DFT results

Task: estimate the DFT (r2SCAN) result for BaTaN2 in R-3m.
Answer: density of states within about 0.2 eV of the Fermi level 0.354 states/eV per atom and mean Fermi velocity 5.933 10⁵ m/s

Task: estimate the DFT (r2SCAN) result for Al4SiGe3P4 in Cm.
Answer: volume 21 Å³ per atom

Q: What does DFT-PBEsol give for Ga5C3N in P63mc?
A: The lowest optical phonon at the zone centre (negative if imaginary) is 49.08 cm⁻¹.

Task: estimate the SCAN+rVV10 result for CaH2 in Fm-3m.
Answer: calculated band gap 0.5 eV

Q: What does RS-DDH give for Mg2SeCl2 in P-3m1?
A: The calculated smallest direct gap is 4.925 eV.

Task: estimate the GFN1-xTB (tight binding) result for V3C2N in Immm.
Answer: volume 9 Å³ per atom

Q: What does MS-B86bl give for CsCuC2 in P42/mmc (+1.5% uniaxial strain along [110])?
A: The energy relative to the unstrained cell is 0.144 meV/atom and the uniaxial stress, positive in tension is 0.101 GPa.

Task: estimate the DFT (r2SCAN) result for Y2CuGa3 in Cm (remark: doubtful).
Answer: density of states within about 0.2 eV of the Fermi level 0.519 states/eV per atom

Q: What does HSE03+SOC give for TaW3N4 in Amm2?
A: The density of states within about 0.2 eV of the Fermi level is 0.393 states/eV per atom.

Q: What does DFT (r2SCAN) give for Zn2Ga3AlO8 in R-3m (-1.5% biaxial strain in the (0001) plane)?
A: The lowest optical phonon at the zone centre (negative if imaginary) is 128.8 cm⁻¹, the mean electronic relative permittivity is 3.651, the long-wavelength refractive index (mean over directions) is 1.911 and the birefringence (extraordinary less ordinary index) is -0.004.

Task: estimate the DFT (r2SCAN) result for Co5PtNi2 in I4/mmm.
Answer: net moment 1.4 μB per atom

Q: What does DFT (r2SCAN) give for TiCuZnCd in Pmmm?
A: The volume is 16 Å³ per atom.